Calculated properties

Q: What does HSE06-D3(BJ)//r²SCAN+rVV10 give for the reaction SiH4(g) + Cl* → H* + SiH3Cl(g) (exchange with a surface group; the two bonds swap partners) at a surface Si atom on Cl-covered Si(001)-2×1, with one P atom just under the site (2.36 nm² cell) (remark: not checked against measurements; its electronic state is in doubt)?
A: The binding energy before reaction (negative if bound) is -0.18 eV, the energy change on going from the separated reactants to the separated products is 0.05 eV and the reaction energy ΔE, separated reactants → adsorbed products (before desorption) is 0.14 eV.

Task: estimate the ωB97M-V//r²SCAN+rVV10 result for the reaction B2H6(g) → BH3* + BH3(g) (dissociative adsorption) at the two atoms of one dimer (bare Ge and bare Ge) on hydrogen-passivated (2×1) reconstruction of the silicon (001) surface, outside the reaction site (2.36 nm² slab cell) (remark: not checked against measurements).
Answer: binding energy before reaction (negative if bound) -0.43 eV and energy change on going from the separated reactants to the separated products 0.37 eV

Task: estimate the r²SCAN+rVV10 result for the reaction H2(g) + F* → H* + HF(g) (exchange with a surface group; the two bonds swap partners) at a surface Ge atom on fluorine-terminated Ge(111) surface (1.25 nm² slab cell) (remark: not checked against measurements).
Answer: binding energy before reaction (negative if bound) -0.03 eV and energy change on going from the separated reactants to the separated products 0.14 eV

Task: estimate the HSE06-D3(BJ)//r²SCAN+rVV10 with a CCSD(T) cluster correction result for the etch step (*Si)SiF3 + HCl(g) → *SiH + SiClF3(g) (HCl breaking the last Si-Si back bond) on H-covered Si(111) with one adatom bound to each topmost Si (periodic slab with a lateral area of 1.15 nm²) (remark: not checked against measurements).
Answer: binding energy of the reactant to the surface (negative if bound) -0.19 eV, ΣE(isolated products) − ΣE(isolated reactants) -0.64 eV, energy of the adsorbed products relative to the separated reactants -0.86 eV and desorption energy of the gas-phase product 0.22 eV

Q: What does HSE06-D3(BJ)//r²SCAN+rVV10 with a ωB97M-V cluster correction give for the etch step (*NH)2(*O)SiF + HF(g) → (*NH)2SiF2 + *OH (HF breaking the Si-O back bond; NH in place of two of the site's O neighbours) on α-cristobalite SiO₂(101) surface with 4.9 single silanols/nm² (periodic slab with a lateral area of 1.63 nm²) (remark: not checked against measurements)?
A: The binding energy of the reactant to the surface (negative if bound) is -0.63 eV and the reaction energy ΔEr (product relative to isolated reactants) is -0.08 eV.

Task: estimate the r²SCAN+rVV10 result for the ligand transfer O* + CCl4 → O-CCl3* + Cl*, which hands Cl to a top Al atom (originally bonded to 3 O) on pristine α-Al₂O₃(0001) (lateral cell area of 1.37 nm²) (remark: not checked against measurements).
Answer: initial-state adsorption energy E_ads (negative values indicate binding) -0.74 eV

Q: What does HSE06-D3(BJ)//r²SCAN+rVV10 give for the reaction C3H8(g) → CH(CH3)2* + H* (dissociative adsorption; CH(CH3)2 goes to the Ga adatom and H to the N rest atom) at an adatom and the nearest rest atom (bare Ga and bare N) on clean GaN(000-1) 2x2, Ga adatom model (1.05 nm² slab cell) (remark: not checked against measurements)?
A: The binding energy before reaction (negative if bound) is -0.54 eV and the ΔE_rxn from the separated reactants to the product is -2.81 eV.

Q: What does ωB97M-V//r²SCAN+rVV10 give for the ligand transfer F* + HCl → Cl* + HF, which hands Cl to a top Zr atom (originally bonded to 5 F and 3 O) on fluorinated (-111) facet of m-ZrO₂ carrying 18.0 F per square nanometre (lateral cell area of 1.33 nm²) (remark: not checked against measurements; the starting site has a lower form; the surface is metastable, as it has a lower form)?
A: The initial-state adsorption energy E_ads (negative values indicate binding) is -0.38 eV.